* methylated amorphous SiO2 (a model of SiOCH), with 2.8 Si-CH3 and 1.4 OH per nm², reaction O-H* + Ru(EtCp)(NC4H4) → O-Ru(EtCp)* + pyrrole (Ru(EtCp)(NC4H4) = (ethylcyclopentadienyl)(pyrrolyl)ruthenium), 1.45 nm² cell: r²SCAN+rVV10 (remark: one patch of a glass that a learned potential made; the slab may have a lower form) d_Ru-O (new bond, product state) 1.93 Å
* a-HfO₂ (6.7 OH/nm²), reaction Ru(dmbd)(CO)3 → Ru(dmbd)(CO)2* + CO (Ru(dmbd)(CO)3 = tricarbonyl(2,3-dimethylbutadiene)ruthenium), surface cell area 1.19 nm²: r²SCAN+rVV10 (remark: one patch of a glass that a learned potential made; other bonds change too) d_Ru-O (new bond, product state) 2.34 Å
* β-Si3N4(0001) with 6.0 OH and 6.0 NH per nm², reaction O-H* + Ru(EtCp)2 → O-Ru(EtCp)* + EtCpH (Ru(EtCp)2 = bis(ethylcyclopentadienyl)ruthenium), 1.50 nm² cell: r²SCAN+rVV10 (remark: the slab has a lower form) d_Ru-O (new bond, product state) 1.94 Å